* aqueous cleavage of the Si-B bond of SiH2(OH)-BH3⁻ (a cluster model of boron-doped silicon) by HF2⁻ with NH4⁺, adduct-free direct pathway, 1 M etchant as a preformed complex, 3 added explicit waters: DLPNO-CCSD(T)/CBS//B3LYP-D4 plus ωB97M-V/SMD solvation (remark: this method missed its lab check; the change with temperature is unreliable) decadic logarithm of the Eyring–Polanyi rate per bond in s⁻¹ at 80 °C with the pre-formed etchant complex at 1 mol dm⁻³ -2.9
* Ga-N bond breaking by H2O in the water-solvated GaCl$_2$(H$_2$O)-NHGa(OH)$_2$(H$_2$O) cluster model of GaN, 3 extra explicit H2O, pure water, hydrolysis reaction: r2SCAN-D4/SMD//B3LYP-D4 (remark: this method missed its lab check; the change with temperature is unreliable; the metal has fewer neighbors than in many solids, so may react far more easily than its film; the metal may hold too few waters; ωB97M-V's barriers on metals are below measured ones; forms with a further bridge, which can be much lower, were left out) log10(k$_{Eyring}$/s⁻¹) per bond at 80 °C in pure water 5.2, log10(k$_{Eyring}$/s⁻¹) per bond at 160 °C in pure water 5.0
* the aqueous cleavage of the Ti-O bond of Ti(OH)3-OTi(OH)3 (a cluster model of TiO2) by HF, 1 further explicit water, etchant at 1 mol/L, a path on which the metal first binds the new group: LC-ωPBE-D3(BJ)/SMD//B3LYP-D4 (remark: this method missed its lab check; the change with temperature is unreliable; the metal has fewer neighbors than in many solids, so may react far more easily than its film; the metal may hold too few waters; ωB97M-V's barriers on metals are below measured ones; forms with a further bridge, which can be much lower, were left out) log10 of the per-bond transition state theory rate in s⁻¹ at 80 °C in 1 M etchant 5.2
* Mo–N bond cleavage in MoO$_2$(OH)-NHMoO$_2$OH (a cluster model of an oxidized molybdenum nitride surface) by HCl in aqueous solution, route starting with metal binding of the new group, in 1 M pre-associated etchant with 3 extra explicit solvent waters: ωB97M-V/C-PCM//B3LYP-D4 (remark: this method missed its lab check; the change with temperature is unreliable; the metal has fewer neighbors than in many solids, so may react far more easily than its film; the metal may hold too few waters; ωB97M-V's barriers on metals are below measured ones; forms with a further bridge, which can be much lower, were left out) decadic logarithm of the Eyring–Polanyi rate per bond in s⁻¹ at 80 °C with the pre-formed etchant complex at 1 mol dm⁻³ 7.6